At the r2SCAN+rVV10 level, t-phase Hf0.5Zr0.5O2 (space group P42/nmc) with 18.8 cation% Ge (stress-free, Hf13Zr13Ge6O64 SQS supercell, one configuration) (remark: not checked against measurements; the tetragonal cell is distorted, and is tetragonal only on average) shows a mean optical permittivity of 4.74.
According to DFT-r2SCAN, a Zn atom (neighbours O at 1.96, 2.02 and 2.15 Å; H at 1.62 Å; nearest metal Zn at 2.81 Å; 1.62 Å from the defect) at interstitial H (charge -1; as H on metal; nearest metals Zn at 1.6 Å, Zn at 1.7 Å, Zn at 2.2 Å, Zn at 2.8 Å and Zn at 3.2 Å) in amorphous Ga-Zn oxide (Ga:Zn = 1:5) (remark: not checked against measurements; a learned potential made the glass; usually not the lowest form at this charge; includes a lasting rearrangement of the glass; without the cell's charged background, about 0.2 eV higher per unit of positive charge; with the core hole its sign may differ) has an initial-state Zn 1s binding-energy shift (relative to its element's mean in the defect-free film) of 0.66 eV and an initial-state Zn 1s binding-energy shift (relative to the same atom without the defect) of 0.50 eV.
At the rev-vdW-DF2 with HSE06 band edges level, antimony-site boron in GaSb (Δμi = 0 for all elements, relative to the elemental phases) (remark: an unsure finite-size correction; not checked against measurements) shows a formation energy with Fermi level in mid gap of 1.24 eV and a most stable charge with Fermi level in mid gap of -2 e.
According to DFT-r2SCAN, an O atom (bonded to 4 In; 3.19 Å from the defect) at an O vacancy (charge 0; the missing O was bonded to 4 In; nearest metals In at 1.8 Å, In at 2.2 Å, In at 2.9 Å, In at 3.0 Å and In at 3.1 Å) in amorphous In2O3 (remark: such values missed their lab check; a learned potential made the glass; it may ionize in a larger cell; includes a lasting rearrangement of the glass; the sign means little, as η is near 1) has a quadrupole coupling C_Q of ¹⁷O of -1.83 MHz and a field-gradient asymmetry η of 0.97.